Computed values

| Compound | Space group | Theory | Computed bandgap [eV] |
|---|---|---|---|
| rhombohedral CaPb2Br6 | R-3m | HSE06 | 3.52 |
| monoclinic Ba2InGa2Sb4 | C2/m | r²SCAN+rVV10 | 0.00 |
| C3H3CuN2 | P21/c | r²SCAN+rVV10 | 2.59 |
| orthorhombic CuP4N7 | Pmn21 | HSE06 | 4.46 |
| BaBiSe2F | P4/nmm | HSE06 | 1.05 |
| ScRh2In | P4/mmm | r2SCAN | 0.00 |
| triclinic C14H28Li4O20 | P-1 | HSE06 | 3.73 |
| YMg2Ti3S8 | R-3m | HSE06 | 1.66 |
| orthorhombic CuRuF5 | Imm2 | HSE06 | 0.21 |
| cubic Fr2CuScCl6 | Fm-3m | HSE06 | 3.77 |
| TiSiTe6 | C2/m | HSE06 | 0.56 |
| ZnInGaTe4 | I-4 | HSE06 | 1.84 |
| CuPtO2 | Pmna | HSE06 | 2.48 |
| trigonal SrFeOsO6 | P312 | HSE06 | 0.74 |
| orthorhombic CuAuS | Cmcm | HSE06 | 1.60 |
| monoclinic FeCr(PO4)2 | P21/m | HSE06 | 3.43 |